Simulation summary

We ran B3LYP-D4/C-PCM on the second transition state in the aqueous cleavage of the Si-Si bond of Si(OH)3-SiH2PH2 (a cluster model of phosphorus-doped silicon) by HF2⁻ (3 further explicit waters, etchant at 1 mol/L, associative path; at this point: Si-Si breaks) and found that its internuclear distance of the scissile Si–Si bond to the leaving group is 3.122 Å and its imaginary frequency (absolute value) is 122 cm^-1.
We ran HSE on a complex of a H interstitial and a Mg atom occupying a Si lattice site (H_i–Mg_Si) in β-silicon nitride (total spin moment of 1 μB in the -2 charge state and 0 μB in the -3 charge state) (remark: one charge is never the lowest (negative U); it has rearranged away from the named sites; the pair isn't bound at some charges; such energies were too low in their lab check) and found that its vertical transition energy for radiative electron capture, initial charge state -2 is 0.28 eV, its vertical photoionization energy for electron emission from charge state -3 is 4.16 eV, its Eem^vert (h⁺ capture, initial q = -3) is 1.61 eV and its vertical optical transition energy for hole ionization at q = -2 is 5.49 eV.